{"compound": "single Ag atom adsorbed at the B step edge (triangular microfacet) of Re(0001)", "method": "transition-state theory on r²SCAN+rVV10", "remark": "this method missed its lab check on barriers", "per-path rate constant for adatom hopping on the terrace at 25 °C [s⁻¹]": 3.8e+10}
{"compound": "a single Nb adatom at an A step (with a square microfacet) of Ir(111)", "method": "transition-state theory on RPBE with r²SCAN+rVV10's prefactor", "remark": "the same calculation in r2SCAN+rVV10 missed its lab check on barriers", "per-path rate constant for adatom hopping on the terrace at 25 °C [s⁻¹]": 18000, "per-path rate constant for adatom hopping on the terrace at 100 °C [s⁻¹]": 810000, "per-path rate constant for adatom hopping on the terrace at 250 °C [s⁻¹]": 6.3e+07, "per-path rate constant for adatom hopping on the terrace at 400 °C [s⁻¹]": 7e+08}
{"compound": "single Rh atom adsorbed at the B step edge (triangular microfacet) of Pt(111)", "method": "transition-state theory on RPBE with PBEsol's prefactor", "remark": "the same calculation in r2SCAN+rVV10 missed its lab check on barriers; functionals disagree on its spin", "per-path rate constant for adatom hopping on the terrace at 25 °C [s⁻¹]": 2.3e+08, "per-path rate constant for adatom hopping on the terrace at 100 °C [s⁻¹]": 1.5e+09, "per-path rate constant for adatom hopping on the terrace at 250 °C [s⁻¹]": 1.3e+10, "per-path rate constant for adatom hopping on the terrace at 400 °C [s⁻¹]": 4.2e+10}
{"compound": "single Zn atom adsorbed at the B step edge (triangular microfacet) of Rh(111)", "method": "transition-state theory on RPBE with PBEsol's prefactor", "remark": "the same calculation in r2SCAN+rVV10 missed its lab check on barriers; only a scale, as the barrier is under 3 kT", "per-path rate constant for adatom hopping on the terrace at 100 °C [s⁻¹]": 1.3e+11, "per-path rate constant for adatom hopping on the terrace at 250 °C [s⁻¹]": 2.8e+11, "per-path rate constant for adatom hopping on the terrace at 400 °C [s⁻¹]": 4.4e+11}
{"compound": "single iron adatom at a close-packed step of Nb(110)", "method": "transition-state theory on RPBE with PBEsol's prefactor", "remark": "the same calculation in r2SCAN+rVV10 missed its lab check on barriers; the adatom is metastable, as it's lower once it enters or rearranges the surface; the slab's magnetism may be an artefact", "per-path rate constant for adatom hopping on the terrace at 25 °C [s⁻¹]": 2.3e+07, "per-path rate constant for adatom hopping on the terrace at 100 °C [s⁻¹]": 2.2e+08, "per-path rate constant for adatom hopping on the terrace at 250 °C [s⁻¹]": 3e+09, "per-path rate constant for adatom hopping on the terrace at 400 °C [s⁻¹]": 1.3e+10}
{"compound": "single magnesium adatom at a close-packed step of Al(100)", "method": "transition-state theory on r²SCAN+rVV10", "remark": "this method missed its lab check on barriers", "per-path rate constant for adatom hopping on the terrace at 25 °C [s⁻¹]": 230000, "per-path rate constant for adatom hopping on the terrace at 100 °C [s⁻¹]": 7.4e+06, "per-path rate constant for adatom hopping on the terrace at 250 °C [s⁻¹]": 3.9e+08, "per-path rate constant for adatom hopping on the terrace at 400 °C [s⁻¹]": 3.5e+09}
{"compound": "single Pd adatom at a step along the close-packed direction of Pd(100)", "method": "transition-state theory on RPBE with PBEsol's prefactor", "remark": "the same calculation in r2SCAN+rVV10 missed its lab check on barriers; the slab's magnetism may be an artefact", "per-path rate constant for adatom hopping on the terrace at 25 °C [s⁻¹]": 19, "per-path rate constant for adatom hopping on the terrace at 100 °C [s⁻¹]": 3400, "per-path rate constant for adatom hopping on the terrace at 250 °C [s⁻¹]": 1.2e+06, "per-path rate constant for adatom hopping on the terrace at 400 °C [s⁻¹]": 3.2e+07}
{"compound": "a single Mn adatom at an A step (with a square microfacet) of Ru(0001)", "method": "transition-state theory on RPBE with PBEsol's prefactor", "remark": "the same calculation in r2SCAN+rVV10 missed its lab check on barriers; only a scale, as the barrier is under 3 kT", "per-path rate constant for adatom hopping on the terrace at 400 °C [s⁻¹]": 2.2e+11}